Task: estimate the DFT (r2SCAN) result for Re3S4Br in P2_1/c.
Answer: Re 5d electron count per atom (filled states) 5.5, centroid of the occupied Re 5d PDOS (E_VBM = 0) -3.04 eV, S 3p electron count per atom (filled states) 4.4, centroid of the occupied S 3p PDOS (E_VBM = 0) -3.05 eV, Br 4p electron count per atom (filled states) 5.3 and centroid of the occupied Br 4p PDOS (E_VBM = 0) -2.75 eV

Task: estimate the DFT (r2SCAN) result for ZnCu4Si in Cmcm.
Answer: average Bader charge of Cu -0.09 e, average Bader charge of Zn 0.27 e and average Bader charge of Si 0.08 e

Q: What does DFT (r2SCAN) give for Co3Ni3Pt in P63/m?
A: The μ_0M is 1.23 T and the spin polarization P at the Fermi energy is -68 %.

Q: What does r2SCAN+U give for CrCoNaF6 in P-31c?
A: The local magnetic moment on Co is 2.65 Bohr magnetons, the local magnetic moment on Cr is 2.42 Bohr magnetons and the local magnetic moment on F is 0.04 Bohr magnetons.

Q: What does DFT (r2SCAN) give for Pt4Hf3Si4 in Immm?
A: The ε′(633 nm) is 6.8 and the imaginary part of the dielectric function at 633 nm is 19.

Q: What does r2SCAN+rVV10 give for C12H14O2S in P2_1?
A: The C 2p electron count per atom (filled states) is 2.9, the centroid of the occupied C 2p PDOS (E_VBM = 0) is -4.73 eV, the H 1s electron count per atom (filled states) is 0.7, the centroid of the occupied H 1s PDOS (E_VBM = 0) is -5.09 eV, the O 2p electron count per atom (filled states) is 4.7 and the centroid of the occupied O 2p PDOS (E_VBM = 0) is -3.02 eV.

Q: What does DFT (r2SCAN) give for Zn10MgLa in Pmmm?
A: The reflectance at 450 nm is 67 %, the reflectance at 550 nm is 69 %, the reflectance at 633 nm is 67 % and the reflectance at 650 nm is 67 %.

Q: What does DFT (r2SCAN) give for LaZnC in C2/m?
A: The absolute value of eQV_zz/h at the zinc nucleus is 9.18 MHz, the highest pure quadrupole resonance frequency of zinc is 2.62 MHz, the principal EFG component V_zz at the C site is -5.41 ×10²¹ V/m² and the electric field gradient asymmetry η at the carbon nucleus is 0.03.

Task: estimate the hybrid DFT (HSE06) result for ZnNaKCl4 in P2_1/m.
Answer: computed energy gap 5.96 eV

Task: estimate the r2SCAN+rVV10 shifted to the HSE06 gap result for hafnium tungstate in P-3m1.
Answer: n_o(589 nm) 1.97 and refractive index n_c at 589 nm 2.01

Q: What does r2SCAN+rVV10 give for PtC10N2H8Br2Cl2 in P-1?
A: The conduction-band effective mass is 4.80 mₑ.

Task: estimate the DFT (r2SCAN) result for Np2AsON in P3m1.
Answer: local magnetic moment on As -0.19 Bohr magnetons, local magnetic moment on O -0.05 Bohr magnetons and local magnetic moment on N -0.20 Bohr magnetons